formula & symmetry & method & result \\
\hline
Eu2SnO4 (europium tin oxide) & Pbam & r2SCAN meta-GGA & ⟨V_Bader⟩(Eu) 17.8 Å³; ⟨V_Bader⟩(Sn) 11.1 Å³; ⟨V_Bader⟩(O) 13.8 Å³ \\
Zn2TeSe & P-4m2 & r²SCAN+rVV10 & ⟨V_Bader⟩(Zn) 15.7 Å³; ⟨V_Bader⟩(Te) 38.0 Å³; ⟨V_Bader⟩(Se) 31.5 Å³ \\
intermetallic Pd5Al & P-62m & r2SCAN meta-GGA & ⟨V_Bader⟩(Pd) 16.1 Å³; ⟨V_Bader⟩(Al) 7.2 Å³ \\
Rb4Mg3VF12 (rubidium magnesium vanadium fluoride) & Im-3m & r²SCAN+U & ⟨V_Bader⟩(Rb) 21.2 Å³; ⟨V_Bader⟩(Mg) 4.6 Å³; ⟨V_Bader⟩(V) 10.1 Å³; ⟨V_Bader⟩(F) 13.8 Å³ \\
Ti2Pd3Sb (titanium palladium antimonide) & C2/m & r2SCAN meta-GGA & ⟨V_Bader⟩(Ti) 10.7 Å³; ⟨V_Bader⟩(Pd) 18.7 Å³; ⟨V_Bader⟩(Sb) 20.7 Å³ \\
Ru2CrAl & P4/mmm & r2SCAN meta-GGA & ⟨V_Bader⟩(Ru) 19.1 Å³; ⟨V_Bader⟩(Cr) 9.7 Å³; ⟨V_Bader⟩(Al) 5.0 Å³ \\
intermetallic La3Ni4 & Cmcm & r2SCAN meta-GGA & ⟨V_Bader⟩(La) 22.9 Å³; ⟨V_Bader⟩(Ni) 17.9 Å³ \\
sodium carbide & Immm & r2SCAN meta-GGA & ⟨V_Bader⟩(Na) 9.9 Å³; ⟨V_Bader⟩(C) 24.9 Å³ \\